| compound | space group | case | functional | remark | E(α = 1 μm⁻¹) [eV] |
|---|---|---|---|---|---|
| RbKBi$_2$O$_6$ | R3, rhombohedral | gap: HSE06, wavelength: 589, thickness: 500 | r²SCAN with independent particles and HSE06's gap, where absorption reaches 1 per μm | by direct transitions alone, 0.27 eV above the indirect gap | 2.85 |
| Ba$_2$CuO$_2$I | Pmmn, orthorhombic | gap: HSE06, wavelength: 589, thickness: 500 | r²SCAN+rVV10 with independent particles and HSE06's gap, where absorption reaches 1 per μm | by direct transitions alone, 0.38 eV above the indirect gap | 3.87 |
| ScAlCO | P63mc | gap: HSE06, wavelength: 589, thickness: 500 | r²SCAN+rVV10 with independent particles and HSE06's gap, where absorption reaches 1 per μm | by direct transitions alone, 1.31 eV above the indirect gap | 3.49 |
| Ba5Nb2O10 | C2 | gap: HSE06, wavelength: 589, thickness: 500 | r²SCAN with independent particles and HSE06's gap, where absorption reaches 1 per μm | by direct transitions alone, 0.29 eV above the indirect gap | 4.28 |
| Ca$_2$(PO$_4$)I | Pbcm, orthorhombic | gap: G0W0, wavelength: 589, thickness: 500 | r²SCAN with independent particles and G0W0's gap, where absorption reaches 1 per μm | - | 6.74 |
| MgB2H2F6 | P-3 | gap: HSE06, wavelength: 589, thickness: 500 | r²SCAN with independent particles and HSE06's gap, where absorption reaches 1 per μm | by direct transitions alone, 0.29 eV above the indirect gap | 9.59 |